Simulation summary

## Si0.5Ge0.5(100)-(2×1), with one H on each dimer atom versus amorphous SiO2 with 4.1 OH per nm², initial uptake of HfCl4 after the inhibitor (dimethylamino)trimethylsilane (100 Pa; a layer with a one-molecule gap in each cell wherever it stays), 10 Pa precursor partial pressure
transition-state theory on r2SCAN+rVV10 (no better than guessing on published processes) results
remark: this method missed its lab check on sticking probabilities; first steps on ideal surfaces, not a film's selectivity; one patch of a glass that a learned potential made; the limits are for a further step that takes 1 s or no time; the slab has a lower form; this approach missed its lab check on selectivity; uptake on SiO2 may be too high
lower-bound Δlog₁₀(uptake rate) at 150 °C (H-terminated SiGe minus SiO2): -14.1
lower-bound Δlog₁₀(uptake rate) at 250 °C (H-terminated SiGe minus SiO2): -11.2
log10 uptake rate ratio (H-terminated SiGe over SiO2, 150 °C, upper bound): -11.4
log10 uptake rate ratio (H-terminated SiGe over SiO2, 250 °C, upper bound): -9.3